Calculated properties

Rh₂Ag (P-3m1), using the Rh₂Pd cell parameters by r2SCAN meta-GGA => N(E) within ~0.2 eV of EF 1.062 states/eV per atom, average band velocity magnitude at EF 4.009 10⁵ m/s
Cs3KRb2Te6 (Imm2) by DFT (PBEsol) => directionally averaged hole effective mass (harmonic mean) 1.190 m_0
CoAu₅In₂Bi₂ (P3m1), at 2 gigapascals by TPSS (remark: doubtful) => N(E) within ~0.2 eV of EF 0.442 states/eV per atom
BaPtTeS₆ (P-31m) by r2SCAN meta-GGA => atomic volume 27 Å3/atom
Mg₅RhCu (P4/mmm) by TM => atomic volume 19 Å3/atom
CuV₂Se₄ (C2/m) by DFT (PBEsol) => atomic volume 17 Å3/atom
La₅PSb₄ (I4/mmm), +2.4% equibiaxial strain in (001) by GAM => atomic volume 37 Å3/atom
YMn2B2 (I4/mmm) by DFT-LDA => N(E) within ~0.2 eV of EF 0.734 states/eV per atom, spin polarization near the Fermi level 24.51 %, largest local magnetic moment (spin contribution) 0.693 Bohr magnetons, MCA energy (positive for easy-axis anisotropy) 0.000 meV per atom, K_MCA (> 0 for an easy axis) -0.006 MJ/m³, orbital part of the moment on the most strongly magnetic element 0.023 Bohr magnetons
Ca₃RuS₆ (R-3c) by r2SCAN meta-GGA => calculated E_gap 0.0 eV
BiAlF₆ (R-3) by r2SCAN+D3(BJ) => calculated E_gap 6.0 eV
MgY₂Zn₂Cd₂ (P1) by HSE06 hybrid DFT (remark: doubtful: it includes the strain energy of another functional's geometry) => enthalpy of formation -0.3 eV per atom
CdMoF6 (R-3) by HSE06 hybrid DFT (remark: doubtful: it relaxed to a cell whose proportions differ from the given one's by over 8%) => largest local magnetic moment (spin contribution) 1.289 Bohr magnetons
NbIr₂Al (Fm-3m) by HSE06 hybrid DFT => enthalpy of formation -0.7 eV per atom
CdBr₃ (C2) by M06-SX => calculated E_gap 3.8 eV
ScTaS₄ (P2/m), +1.6% equibiaxial strain in (100) by HSE06+D3 => a-axis lattice constant 5.878 Å, cell parameter along the b axis 3.587 Å, lattice constant c 6.297 Å, ρ_calc 4.428 g/cm^3, mean nearest-neighbor separation 2.459 Å, minimum first-shell distance around Ta 2.417 Å
Sn4Se3Te (Cmmm), -1.2% biaxial strain in the (010) plane by mBEEF => calculated E_gap 0.0 eV
C₄H₅N₃O₂ (P1), under uniaxial strain of +1.5% in the [100] direction by rVV10 => calculated E_gap 2.0 eV
YSc₂As₃ (I4/mmm) by DFT (PBEsol) => ρ_calc 5.254 g/cm^3, mean nearest-neighbor separation 2.715 Å, a-axis lattice constant 3.924 Å, lattice constant c 16.56 Å, ⟨d⟩ from the As site to its 6 NNs 2.771 Å
beryllium selenide (P6₃/mmc), at 8 gigapascals by HISS => atomic volume 14 Å3/atom
ZnMn₂SnO₆ (R3), spin-paired calculation by LC-ωPBE (remark: doubtful) => calculated minimum vertical band gap 7.317 eV
TiCu₄ (I4/m), +1.5% equibiaxial strain in (001) by DFT (PBEsol) => N(E) within ~0.2 eV of EF 0.509 states/eV per atom, E(ε) − E(0) 1.490 meV per atom, average in-plane stress (σxx + σyy)/2 (tensile > 0) 1.436 GPa
Ba₃OS₂ (P-3m1), P-3m1 ordering, 17% unlike pairs by DFT-LDA (remark: doubtful: it includes the strain energy of another functional's geometry) => enthalpy of formation -2.4 eV per atom
Li3Sn (Fm-3m) by N12-SX => atomic volume 17 Å3/atom
CdPb₅S₂Se₄ (P1) by r2SCAN meta-GGA => enthalpy of formation -0.7 eV per atom
ZnSc₂O (R-3m) by HSE06 hybrid DFT => atomic volume 15 Å3/atom
Pd₃Au (Cmmm) by r2SCAN meta-GGA => transverse acoustic velocity vT in polycrystalline form 1.657 km s⁻¹, θD from the mean sound velocity 223.4 K
H₄MnO₂F₂ (C2/m) by MS-PBEl => largest local magnetic moment (spin contribution) 4.618 Bohr magnetons, median ħω of optical transitions 13.97 eV
In2Ti2O7 (C2/m), +2% biaxial strain in the (001) plane by B1WC => calculated E_gap 4.5 eV
Hf3Fe (Pm-3n) by PET-OMat-S (machine-learned potential) (remark: not the ground state) => c11 132.7 GPa, c12 102.7 GPa, c44 -76.66 GPa
Cd5SeTe4 (I-4) by WC (remark: doubtful: it includes the strain energy of another functional's geometry) => enthalpy of formation -0.4 eV per atom
Pb₃Zn₃SeTe₅ (P2/m) by r2SCAN meta-GGA => calculated E_gap 0.0 eV
TiCoPtAl (P4₂22) by r2SCAN meta-GGA => atomic volume 14 Å3/atom